Calculated properties

DD-r²SCAN + one-dimensional multiphonon theory with HSE06 coupling gives Cd at the In position (Cd_In) in bixbyite In2O3 [No. 206] (In site surrounded by 6 O atoms averaging 2.19 Å away, m_tot(q = +1) = 2 μB, m_tot(q = 0) = 1 μB) (remark: the same atoms are lower as another defect; the carrier moves to other atoms on the way, and a lower barrier may exist; the host also self-traps holes; such values missed their lab check badly, and real capture can be far faster) a σ_p (direct multiphonon, 300 K, q = 0) of 6e-16 cm².
DD-r²SCAN + one-dimensional multiphonon theory with HSE06 coupling predicts that Ti at the Ga position (Ti_Ga) in beta-Ga2O3 (Ga site surrounded by 6 O atoms averaging 2.00 Å away, m_tot(q = +1) = 0 μB, m_tot(q = 0) = 1 μB) (remark: other routes probably dominate; such values missed their lab check badly, and real capture can be far faster) has a σ_n (direct multiphonon, 300 K, q = +1) of 2.1e-15 cm².